Simulation summary

Within r²SCAN, Y2CuZnBi2O2 [P-4m2] is found to have a formation energy of -1.75 eV/atom. Within DFT-LDA, gamma'-MoC [P6_3/mmc] is found to have a density of states within about 0.2 eV of the Fermi level of 0.348 states/eV per atom. Within GGA-PBEsol, Ba6BiSb2Br3 [C2/m] (remark: doubtful) is found to have an electron effective mass of 0.38 m_e. Pt5Al [P4/mmm] was studied in r²SCAN, where its formation energy equals -0.42 eV/atom. Mg3CdB8 [P6/mmm] was studied in GGA-PBEsol, where its volume equals 9.8 Å³/atom. Within r2SCAN+D3(BJ)-ATM, HfSiO4 [P4/nbm] is found to have a formation energy of -3.35 eV/atom. Experimentally, HfSiO4 (hafnon (zircon structure), I41/amd) has a formation enthalpy of -2050.6 kJ/mol (298 K, drop solution calorimetry). EuCa2Zn2 [Cmmm] was studied in PBEsol+U, where its magnetic moment equals 1.51 μB/atom. Within DFT-LDA, CaGe4O9 [C2] (+0.5% biaxial strain in the (010) plane) is found to have a volume of 11.7 Å³/atom. Within HSE03, Ti3C2N [Immm] is found to have a calculated band gap of 0.00 eV. TiSi3O8 [P2/m] was studied in r²SCAN, where its lowest optical phonon at the zone centre (negative if imaginary) equals 119.5 cm⁻¹, its mean lattice thermal conductivity at 300 K equals 30.42 W/(m K) and its mean lattice thermal conductivity at 300 K with a single isotope of each element equals 30.74 W/(m K). Within AM05, Cs3BO3 [P6_3/m] is found to have a calculated smallest direct gap of 1.108 eV. Within r²SCAN, BaSrPt2Ge6 [Amm2] (-1.5% uniaxial strain along [001], other dimensions held) (remark: without LO-TO splitting) is found to have a highest zone-center phonon of 236 cm-1.